First-principles data

According to LDA, the TiC/1.2 nm HfO2/0.5 nm SiO2 gate stack with 3 C in the O layer and 4 Hf in the contact atomic layer has a gate voltage at threshold of 0.577 V, a channel charge density of 2.49 10¹²/cm², a metal gate EWF of 4.76 eV and a W_sep of 9.29 J/m². At the PBE level, HfN/HfO2/SiO2 (t_HfO2 = 2.6 nm, t_SiO2 = 0.5 nm, O plane with 2 C + 1 N, contact plane with 3 Ga, 2nd plane with 3 C + 1 vac.) shows a gate voltage at threshold of 0.0999 V, a log10 of the gate leakage J_leak of -5.37 A/cm², a metal gate EWF of 4.31 eV and a W_sep of 5.92 J/m². According to drift-diffusion with the PBEsol/HSE06 barrier, the TaC/2.5 nm HfO2/0.5 nm SiO2 gate stack with 3 N in the O layer and 4 V in the contact atomic layer has a gate voltage at threshold of 0.161 V. According to LDA, the WC/2.8 nm HfO2/0.4 nm SiO2 gate stack with 1 N in the O layer and 2 Pt in the contact atomic layer has a gate voltage at threshold of 0.485 V, a log10 of the gate leakage J_leak of -7.80 A/cm², a channel charge density of 3.31 10¹²/cm², a metal gate EWF of 4.69 eV and a W_sep of 5.11 J/m². At the drift-diffusion with the PBEsol/HSE06 barrier level, the TiN/HfO2 (2.4 nm)/SiO2 (0.7 nm) stack with 1 Al and 2 Zr in the cap plane, 3 vacancies in the oxygen plane, 4 vacancies in the contact plane and 2 O in the second plane shows a gate voltage at threshold of -0.160 V. At the drift-diffusion with the PBEsol/HSE06 barrier level, the MoC/HfO2 (2.2 nm)/SiO2 (1 nm) gate stack with 2 Sc in the cap plane and 3 Ta plus 1 Ti in the contact plane shows a gate voltage at threshold of -0.175 V. At the drift-diffusion with the PBEsol/HSE06 barrier level, NbN/HfO2 (2.5 nm)/SiO2 (0.4 nm) with 3 N in the oxygen plane shows a gate voltage at threshold of 0.148 V. At the LDA level, the ZrN metal gate on 1.8 nm of HfO2 over 0.5 nm of SiO2 with 1 yttrium atom(s) in the capping plane and with 3 oxygen-plane and 4 contact-plane sites vacant shows a gate voltage at threshold of 0.270 V, a log10 of the gate leakage J_leak of -2.55 A/cm², a channel charge density of 7.91 10¹²/cm², a metal gate EWF of 4.46 eV and a W_sep of 9.01 J/m². According to LDA, NbC on 2.8 nm HfO2 and 0.6 nm SiO2, oxygen plane with 2 N has a gate voltage at threshold of 0.203 V, a log10 of the gate leakage J_leak of -7.37 A/cm², a metal gate EWF of 4.42 eV and a W_sep of 6.07 J/m².